Calculated properties

compound	system	functional	remark	thermochemical threshold at 0 K [eV]
the gas-phase dissociative electron attachment e⁻ + AlHPh → AlH + Ph⁻	-	CCSD(T)//ωB97X-D3(BJ)	not checked against measurements	1.29
gas-phase ion-pair formation e⁻ + Ir(Me-amd)(cod) → Ir(Me-amd)⁻ (rearranged) + cod⁺ + e⁻	Me-amd: N,N'-dimethylacetamidinato, cod: 1,5-cyclooctadiene	r2SCAN-D4//ωB97X-D3(BJ)	not checked against measurements; includes a large, rough spin-orbit shift	12.54
the gas-phase dissociative ionization e⁻ + FeF3 → FeF2⁺ + F + 2 e⁻	-	B2GP-PLYP-D3(BJ)//ωB97X-D3(BJ)	not checked against measurements	14.33
gas-phase ion-pair formation e⁻ + InMe3(py) → InMe2(py)⁺ + CH3⁻ + e⁻	py: pyridine	r2SCAN-D4//ωB97X-D3(BJ)	not checked against measurements	7.46
gas-phase dissociative electron attachment e⁻ + nPrCOOH → CH3CH2CH2CO + OH⁻	parent molecule: butyric acid	B2GP-PLYP-D3(BJ)//ωB97X-D3(BJ)	not checked against measurements	2.81
gas-phase dissociative electron attachment e⁻ + SnHEt → SnH⁻ + C2H5	-	B2GP-PLYP-D3(BJ)//ωB97X-D3(BJ)	not checked against measurements	1.02
gas-phase dissociative electron attachment e⁻ + HfMe4 → HfMe3 + CH3⁻	-	B2GP-PLYP-D3(BJ)//ωB97X-D3(BJ)	not checked against measurements	3.55
gas-phase DEA reaction C$_2$F$_5$CH=CH$_2$ + e⁻ → CF$_3$CFCHCH$_2$ + F⁻	parent molecule: 3,3,4,4,4-pentafluoro-1-butene	ωB97M-V//ωB97X-D3(BJ)	not checked against measurements	1.09
gas-phase dissociative electron attachment e⁻ + SiMe(OMe)3 → Si(OMe)3 + CH3⁻	-	ωB97M-V//ωB97X-D3(BJ)	not checked against measurements	4.18
gas-phase ion-pair formation e⁻ + Me2C=CH2 → CH3C(CH2)2⁺ + H⁻ + e⁻	parent molecule: isobutene	CCSD(T)//ωB97X-D3(BJ)	not checked against measurements	10.92
ion-pair production in the gas phase (e + MnF$_4$ → MnF$_3$⁺ + F⁻ + e)	-	ωB97M-V//ωB97X-D3(BJ)	not checked against measurements	10.85
the gas-phase dissociative ionization e⁻ + TiCpF → TiF⁺ + Cp + 2 e⁻	-	r2SCAN-D4//ωB97X-D3(BJ)	not checked against measurements	11.42